Compound	Case	Method	Remark	Result
cubic diindium trioxide	F at an interstitial site adjacent to a Mo-on-In substitution, charge +1, spin 1/2, on the In site with 6 O at a mean 2.19 Å, about C1 symmetry, nucleus: Mo with 6 O at 1.85 to 2.18 Å and 1 F at 2.07 Å, part of the defect and with the most spin	HSE06 hybrid DFT	not checked against measurements	quadrupole coupling constant e²qQ/h of ⁹⁵Mo -4.88 MHz; quadrupole asymmetry parameter 0.48
rutile (titanium(IV) oxide)	Mo-on-Ti substitution, charge -1, spin 3/2, about D2h symmetry, nucleus: Mo with 6 O at 2.05 to 2.06 Å, part of the defect and with the most spin	r²SCAN on HSE06 geometries	not checked against measurements	quadrupole coupling constant e²qQ/h of ⁹⁵Mo -2.04 MHz